DFT results

| Crystal | Space group | Functional | Result |
|---|---|---|---|
| Co9NiIr2 | P-62m | MACE-MPA-0 (machine-learned potential) | transverse elastic wave velocity in the polycrystal 3.028 km/s; Debye temperature ΘD from the average sound velocity 443.8 K |
| FrCsRb2Pt2H4 | Amm2 | DFT-PBEsol | one-third of the trace of the high-frequency dielectric tensor 5.215; mean long-wavelength refractive index 2.284 |